Calculated properties

formula & space group & theory & result \\
\hline
Na$_{4}$ZnFeO$_{6}$ & No. 5 & DFT-HSE06 & calculated E$_{gap}$ 1.1 eV \\
BeCdSn2As4 & I-42m & r2SCAN+rVV10 & electron effective mass 0.12 mₑ \\
Ba(H$_{2}$Se)(SeH)$_{2}$ & No. 26 & r2SCAN+rVV10 & calculated minimum direct band gap 3.47 eV \\
Ba$_{3}$Rh$_{2}$Zn$_{4}$ & No. 12 & DFT-r2SCAN & intensity reflection coefficient at 450 nm 55 %; intensity reflection coefficient at 550 nm 56 %; intensity reflection coefficient at 633 nm 55 %; intensity reflection coefficient at 650 nm 55 % \\